Computed values

| Formula | Space group | Theory | Hole effective mass along the a axis [m_e] |
|---|---|---|---|
| C12H14Br2CdN2 | P21/c, #14 | r²SCAN+rVV10 | 0.44 |